DFT results

formula	space group	case	theory	hydrolysis reaction energy ΔE for HF generation [eV per H₂O]
ZnIrF₆	R-3, No. 148	anion: F	r²SCAN	-0.87